{"formula": "dangling bond on an N atom bonded to two Si, near the Si3N4–Si(001) interface", "case": "d_int = 4.2 Å (in a-Si3N4, from interface #2)", "xc": "HSE", "remark": "one site in one model; shallow levels aren't counted", "equilibrium charge state for any Fermi level position in the Si gap [e]": -1}
{"formula": "regular Si-Si bond near the Si4O5N2/Si(001) interface", "case": "Si side of interface 1, 1.0 Å in, 1×O + 3×Si bonding", "xc": "r²SCAN", "remark": "one site in one model; shallow levels aren't counted", "equilibrium charge state for any Fermi level position in the Si gap [e]": 0.00}
{"formula": "O vacancy in the interface region of SiO2 on Si(001), model 2", "case": "d = 0.2 Å from interface 1 into a-SiO2, local coordination 2 × Si", "xc": "TASK", "remark": "one site in one model; shallow levels aren't counted", "equilibrium charge state for any Fermi level position in the Si gap [e]": 0.00}
{"formula": "dangling bond on nitrogen bridging two silicon atoms, with hydrogen introduced, near the interface of a Si2N2O film on (001)-oriented Si", "case": "d_int = 4.6 Å (in a-Si2N2O, from interface #1)", "xc": "r²SCAN", "remark": "one site in one model; shallow levels aren't counted; a lower structure may be missing", "equilibrium charge state for any Fermi level position in the Si gap [e]": 0.00}
{"formula": "a Si dangling bond (backed by two Si and one O) with added OH near the interface of Al2O3 on Si(001)", "case": "0.6 Å into the Si from interface 2, the lower (001) face of Si against Al2O3", "xc": "HISS", "remark": "one site in one model; shallow levels aren't counted; a lower structure may be missing; the passivant also bonds to other atoms", "equilibrium charge state for any Fermi level position in the Si gap [e]": 0.00}